r²SCAN predicts that the Sn/Si(111) interface has a specific interfacial energy of 0.49 J/m².
r2SCAN+rVV10 predicts that a La2O3(0001) [P-3m1]/MgGeAs2(110) [I-42d] junction has a work of interfacial separation of 0.84 J/m², a shortest interatomic distance across the interface of 1.81 angstrom and an interface dipole (ID) of -1.06 eV.
r2SCAN+rVV10 predicts that single-layer PtTe2 on a Td-MoTe2 electrode has a rigid work of separation of 0.257 J/m², a vertical separation d_z at the interface of 3.521 angstrom, a work function Φ of the contact of 4.813 eV and a change in vacuum level upon adsorption of the 2D material of -0.050 eV.
r2SCAN+rVV10 gives the interface between Pd(001) and V-terminated V2AlC(0001) (remark: this method failed its lab check) a work of separation (WoS) of 5.14 J/m², an adhesion energy W_ad (capped at twice the metal's surface energy) of 4.20 J/m² and a wetting angle θ of 0 degrees.
a dielectric-dependent hybrid+SOC gives β-Al1.25In0.25Ga0.5O3/β-(AlxGa1−x)2O3 (x = 0.25) on β-Ga2O3(010) (remark: this method failed a lab check: barrier for holes) a valence band offset E_v(β-Al1.25In0.25Ga0.5O3) − E_v(β-Al0.5Ga1.5O3) of -0.200 eV.
r2SCAN+rVV10 gives R-3m PtCoO2(01-12) on F-43m GaAs(110) (remark: this method failed a lab check: work of separation) a work of interfacial separation of 1.02 J/m².
r2SCAN+rVV10 predicts that a ZrO2(111) [Fm-3m]/GeSb2Te4(0001) [R-3m] junction has a work of interfacial separation of 0.36 J/m², a shortest interatomic distance across the interface of 2.96 angstrom and an interface dipole (ID) of 0.21 eV.
r2SCAN+rVV10 gives the interface between Pt(111) and LiCl(110) (remark: this method failed a lab check: a work of adhesion's change between two substrates) a work of separation (WoS) of 0.66 J/m², an adhesion energy W_ad (capped at twice the metal's surface energy) of 0.66 J/m² and a wetting angle θ of 133 degrees.
r2SCAN+rVV10 with HSE06 band edges predicts that BN(110) [F-43m] on BeS(110) [F-43m] has a valence band offset E_v(BN) − E_v(BeS) of -0.34 eV and a conduction band offset E_c(BN) − E_c(BeS) of 1.37 eV.
HSE06+SOC predicts that In0.25Al0.5625Ga0.1875P/Al0.6875Ga0.3125As0.125P0.875 on GaAs(001) has a conduction band offset E_c(Al0.6875Ga0.3125As0.125P0.875) − E_c(In0.25Al0.5625Ga0.1875P) of -0.106 eV, a valence band offset E_v(In0.25Al0.5625Ga0.1875P) − E_v(Al0.6875Ga0.3125As0.125P0.875) of -0.077 eV, a theoretical bandgap of In0.25Al0.5625Ga0.1875P of 2.016 eV and a theoretical bandgap of Al0.6875Ga0.3125As0.125P0.875 of 1.833 eV.
r2SCAN+rVV10 with HSE06 band edges gives CaO(100) [Fm-3m] on Ca3Ti2O7(100) [Cmc2_1] a valence band offset E_v(CaO) − E_v(Ca3Ti2O7) of 0.03 eV and a conduction band offset E_c(CaO) − E_c(Ca3Ti2O7) of 1.31 eV.
a dielectric-dependent hybrid+SOC predicts that Ba0.5Pb0.5Ti0.5Ge0.5O3/SrSn0.5Ti0.5O3 on SrSn0.5Ti0.5O3(001) (remark: this method failed a lab check: barrier for electrons) has a conduction band offset E_c(SrSn0.5Ti0.5O3) − E_c(Ba0.5Pb0.5Ti0.5Ge0.5O3) of 0.732 eV.
r2SCAN+rVV10 predicts that Pm-3m RbHgF3(110) on I-42d AgInTe2(110) has a work of interfacial separation of 1.02 J/m², a shortest interatomic distance across the interface of 2.06 angstrom and an interface dipole (ID) of 0.13 eV.
r2SCAN+rVV10 gives a Rb2Se3(110) [Cmc2_1]/InSe(0001) [P6_3/mmc] junction a work of interfacial separation of 0.21 J/m², a shortest interatomic distance across the interface of 3.28 angstrom and an interface dipole (ID) of -0.40 eV.
r2SCAN+rVV10 predicts that monolayer ZrNCl on Pt(110) has a rigid work of separation of 0.555 J/m², a vertical separation d_z at the interface of 2.574 angstrom, a work function Φ of the contact of 5.286 eV and a change in vacuum level upon adsorption of the 2D material of -0.533 eV.
r2SCAN+rVV10 with HSE06 band edges gives single-layer WS2 on a ZrTe2 electrode (remark: this method failed a lab check: a barrier's change between two contacts, against spectra) a φ_Bn of 1.167 eV and a φ_Bp of 0.90 eV.
dielectric-dependent PBE0 gives amorphous Ga0.8La0.2O0.91N0.39 on GaN (remark: a learned potential made the glass) a theoretical insulator bandgap E_g of 3.602 eV.
r²SCAN predicts that largely disordered Ba on amorphous Al2O3 with 4.5 O/nm² between them (remark: a learned potential made the glass) has a work function of the separated electrode of 2.533 eV.
r2SCAN+rVV10 gives a TiW(110) [Fd-3m] [bcc (110)]/SrBi2O4(100) [C2/m] junction a shortest interatomic distance across the interface of 1.88 angstrom and an interface dipole (ID) of 2.79 eV.
r2SCAN+rVV10 with HSE06 band edges gives an InTe(111) [Fm-3m] contact on MoO3(100) [Pnma] (remark: this method failed a lab check: a barrier's change between two metals on one substrate) a φ_Bn of 0.28 eV and a φ_Bp of 2.92 eV.
a dielectric-dependent hybrid+SOC gives PbZrxTi1−xO3 (x = 0.25)/Ba0.5Ca0.5Hf0.75Ti0.25O3 on PbZr0.25Ti0.75O3(001) a valence band offset E_v(PbZr0.25Ti0.75O3) − E_v(Ba0.5Ca0.5Hf0.75Ti0.25O3) of 1.349 eV, a theoretical bandgap of PbZr0.25Ti0.75O3 of 2.483 eV and a theoretical bandgap of Ba0.5Ca0.5Hf0.75Ti0.25O3 of 4.691 eV.
r2SCAN+rVV10 predicts that a TiAl3(001) [I4/mmm]/MnO2(100) [P4_2/mnm] junction (remark: this method failed a lab check: work of separation) has a work of interfacial separation of 3.51 J/m².
r2SCAN with HSE06 band edges gives the LaZn4/6H-SiC(0001) interface (remark: this method failed its lab check) a φ_Bn of 0.89 eV and a φ_Bp of 2.01 eV.
HSE06+SOC gives GaP1−xSbx (x = 0.4375)/Ge on Ge(110) a valence band offset E_v(GaP0.5625Sb0.4375) − E_v(Ge) of -0.275 eV, a theoretical bandgap of GaP0.5625Sb0.4375 of 1.207 eV and a theoretical bandgap of Ge of 0.716 eV.
r2SCAN+rVV10 with HSE06 band edges gives a Pd4Se(001) [P-42_1c] contact on Cu2ZnSnS4(100) [I-4] (remark: this method failed a lab check: a barrier's change between two metals on one substrate) a φ_Bn of 0.55 eV and a φ_Bp of 0.78 eV.
r2SCAN with hybrid band edges predicts that a GaN channel with an amorphous Sc0.7In0.3O1.5 dielectric (remark: a learned potential made the glass) has a valence band offset E_v(GaN) − E_v(Sc0.7In0.3O1.5) of 1.093 eV.
r2SCAN+rVV10 with HSE06 band edges predicts that single-layer PtTe2 on a Mo(111) electrode (remark: the sheet didn't stay whole; this method failed a lab check: a barrier's change between two contacts, against spectra) has a φ_Bn of 1.211 eV and a φ_Bp of -0.56 eV.
r2SCAN+rVV10 with HSE06 band edges gives the interface between Au(001) and β-silicon nitride-type Si3N4(10−10) a φ_Bn of 4.03 eV.
r2SCAN+rVV10 gives a Zr(10-11) [P6_3/mmc]/Sn(100) [I4_1/amd] junction a work of interfacial separation of 3.12 J/m², a shortest interatomic distance across the interface of 2.93 angstrom and a ΔΦ (Zr relative to Sn) of -0.12 eV.
r2SCAN+rVV10 gives the interface between Nb(110) and Si2N2O(010) (remark: this method failed its lab check) a work of separation (WoS) of 2.81 J/m², an adhesion energy W_ad (capped at twice the metal's surface energy) of 2.81 J/m² and a wetting angle θ of 82 degrees.
r2SCAN+rVV10 with HSE06 band edges predicts that AgAlSe2(101) [I-42d] on CuInSe2(101) [I-42d], lattice match 4 (remark: this method missed its lab check) has a valence band offset E_v(AgAlSe2) − E_v(CuInSe2) of -0.66 eV and a conduction band offset E_c(AgAlSe2) − E_c(CuInSe2) of 0.91 eV.
r2SCAN+rVV10 with HSE06 band edges predicts that R-3c LaCuO3(10-14) on Cmc21 Cs2Se3(010) (remark: this method failed a lab check: a barrier's change between two metals on one substrate) has a φ_Bn of 1.16 eV and a φ_Bp of 0.48 eV.